Simulation summary

compound; symmetry; case; theory; result
Mg2NiZn2; C2/c; -; r2SCAN meta-GGA; "absorption of a small sphere in water (400 to 700 nm) 12 μm²/μm³; absorption of a small sphere in water (700 to 1350 nm) 3.7 μm²/μm³"
ZrPt2Au; I-4m2; -; r2SCAN meta-GGA; "plasma frequency 4.51 eV; rms Fermi velocity 6.94 ×10⁵ m/s; resistivity times mean free path 17.7 ×10⁻¹⁶ Ω m²; lowest plasma frequency 4.29 eV; highest plasma frequency 4.61 eV; resistivity times mean free path along best axis 17.3 ×10⁻¹⁶ Ω m²"
La5Co3; P-1; -; r2SCAN meta-GGA; "shear modulus 12.0 GPa; Young's modulus 32.5 GPa; Poisson ratio 0.35; density 6.80 g/cm³; hydrostatic bulk modulus 36.8 GPa; universal anisotropy index 0.62"
CuInNpSe3; Cmcm; -; r²SCAN+rVV10 shifted to the HSE06 gap; "refractive index at 589 nm (along a) 3.47; refractive index at 589 nm (along b) 3.23; refractive index at 589 nm (along c) 3.00"
Ce3Pt3In2Sn; Amm2; recoil-free γ-ray resonance absorption by tin-119; r2SCAN meta-GGA; "isomer shift against CaSnO3 or SnO2 (Sn) 1.78 mm/s; quadrupole splitting (Sn) -0.76 mm/s; field gradient Vzz (Sn) 8.87 ×10²¹ V/m²; field gradient's asymmetry (Sn) 0.47"
HoRh3B2; P6/mmm; -; r2SCAN meta-GGA; "colour CIELAB (L*) 78; colour CIELAB (a*) 1; colour CIELAB (b*) 7; colour CIELAB (C*) 7"
La4FeRu3As4O4; P-4m2; -; r2SCAN meta-GGA; "electrons per atom (filled shells, La 5d) 1.4; band centre from the Fermi level (filled shells, La 5d) -4.23 eV; electrons per atom (filled shells, La 4f) 0.2; band centre from the Fermi level (filled shells, La 4f) -3.38 eV; electrons per atom (filled shells, Fe 3d) 6.7; band centre from the Fermi level (filled shells, Fe 3d) -2.76 eV"
Ni8ZnSi2; C2/m; -; r2SCAN meta-GGA; "electrons per atom (filled shells, Ni 3d) 8.9; band centre from the Fermi level (filled shells, Ni 3d) -2.02 eV; electrons per atom (filled shells, Zn 3d) 10; band centre from the Fermi level (filled shells, Zn 3d) -7.34 eV; electrons per atom (filled shells, Si 3p) 3.1; band centre from the Fermi level (filled shells, Si 3p) -5.08 eV"
Ag2Co2NpS6; C2/m; -; r2SCAN meta-GGA; "electron density of states mass 2.5 m_e; effective density of conduction states at 300 K 9.7e+19 per cm³; distance to the next conduction band of its spin 0.10 eV; distance to the conduction bottom of the other spin 0.00 eV; hole mass 1.4 m_e; hole density of states mass 1.6 m_e"
C20H10N4O2; P-1; -; r²SCAN+rVV10; bulk modulus 18 GPa
Pa5Zr; C2/m; -; r2SCAN meta-GGA; "unscreened plasma energy of free electrons 4.84 eV; least unscreened plasma energy over polarisations 3.79 eV; lowest plasmon 14.28 eV; plasmonic quality −ε1/ε2 at 633 nm 0.68; sunlight absorbed by an opaque piece 24 %; daylight through a 10 nm film 12 %"
LaNiGeSi; Cmcm; -; r2SCAN meta-GGA; "field gradient Vzz (Si) -4.06 ×10²¹ V/m²; field gradient's asymmetry (Si) 0.29"
KGaPaBr6; P-31c; -; r²SCAN+rVV10; volume 37.1 Å³/atom
Mn3Al2Si3; P-1; -; r2SCAN meta-GGA; volume 12.7 Å³/atom
MgGa2I8; C2/m; -; r²SCAN+rVV10 shifted to the HSE06 gap; "onset of direct absorption at 1 per μm 2.97 eV; computed onset above band gap 0.19 eV; onset of direct absorption at 10 per μm 3.89 eV; direct absorption at 589 nm 0.00 per μm; efficiency of an ideal solar cell 0.5 μm thick by direct absorption 4.7 %"
Sr2NiPt4Ga3; P-4m2; -; r2SCAN meta-GGA; "states at the Fermi level per eV per atom of its element (Sr 4d) 0.34; states at the Fermi level per eV per atom of its element (Ni 3d) 1.22; states at the Fermi level per eV per atom of its element (Pt 5d) 0.23; states at the Fermi level per eV per atom of its element (Ga 4s) 0.073; states at the Fermi level per eV per atom of its element (Ga 4p) 0.39"
NaAlTe2; I4/mcm; -; HSE06 hybrid DFT; "computed least direct gap 2.04 eV; computed band gap with spin-orbit coupling 1.92 eV; computed least direct gap with spin-orbit coupling 2.03 eV"
Sc8Zr2In; C2/m; -; r2SCAN meta-GGA; states at the Fermi level 1.18 per eV per atom
MgCu3; I4/mmm; -; r2SCAN meta-GGA; resistivity times mean free path along worst axis 7.80 ×10⁻¹⁶ Ω m²
C12H13ClN2O; Pmn2_1; -; r²SCAN+rVV10; computed band gap 2.96 eV
TlSrVO4; P2_12_12_1; -; r2SCAN meta-GGA; "bulk over shear modulus 2.02; longitudinal sound speed 4.20 km/s; transverse sound speed 2.29 km/s; mean sound speed 2.56 km/s; Debye temperature 303 K; minimum lattice thermal conductivity 0.77 W/(m K)"
Sr3Au2; P4/mbm; -; r2SCAN meta-GGA; "mean Bader charge (Sr) 1.10 e; mean Bader charge (Au) -1.65 e"
Sn(AsO4)(OH); P-1; -; r2SCAN meta-GGA; electron effective mass 0.43 m_e
Y4FeZn; C2/c; -; r2SCAN meta-GGA; "elastic constant (C44) 14.9 GPa; elastic constant (C55) 27.4 GPa; elastic constant (C66) 19.5 GPa; elastic constant (C15) 4.7 GPa; elastic constant (C25) -2.2 GPa; elastic constant (C35) -8.2 GPa"
Sc9Sn3N2; P-3m1; -; r2SCAN meta-GGA; "mean Bader basin volume (Sc) 13.3 Å³; mean Bader basin volume (Sn) 39.3 Å³; mean Bader basin volume (N) 14.8 Å³"
Tl2MgNpSe4; P2/m; -; r²SCAN+rVV10; "energy above hull 19 meV/atom; cohesive energy 3.93 eV/atom; density 7.46 g/cm³; formation energy with spin-orbit coupling -1.112 eV/atom"
Ag3Fe(CN)6; P-31m; -; HSE06 hybrid DFT; computed band gap 2.43 eV
BiVS2; P-1; -; r2SCAN meta-GGA; "elastic constant (C45) -0.1 GPa; elastic constant (C46) 0.6 GPa; elastic constant (C56) -1.5 GPa"
LuMnF6; I4/mmm; -; r²SCAN+U; volume 16.7 Å³/atom
K2CdCr2O8·2H2O; P-1; -; r2SCAN meta-GGA; "field gradient Vzz (Cr) -1.14 ×10²¹ V/m²; field gradient's asymmetry (Cr) 0.80; quadrupole coupling size (Cr) 4.15 MHz; highest NQR line (Cr) 2.28 MHz"
La8Ge5S; I-4; -; r2SCAN meta-GGA; "nearest neighbours (La–S) 3.02 Å; nearest neighbours (La–Ge) 3.04 Å"
cubic CsVF3; -; -; r²SCAN+U; "field gradient Vzz (Cs) 0.00 ×10²¹ V/m²; field gradient Vzz (V) 0.00 ×10²¹ V/m²; field gradient Vzz (F) 8.50 ×10²¹ V/m²; field gradient's asymmetry (F) 0.00"